DFT results

Compound	Symmetry	Case	Theory	Result
Ga₂SrO₄	No. 14	(100)-oriented surface, O-terminated, with Sr beneath, from the bulk band edges	hybrid DFT (HSE06)	electron affinity 2.18 eV
C₁₀H₈Br₄CdN₂	No. 14	(001)-oriented surface, H-terminated, with H beneath	r2SCAN+rVV10	filled surface states above valence top 0.26 eV; empty surface states below conduction bottom 0.16 eV; tensile surface stress averaged over directions 0.1 N/m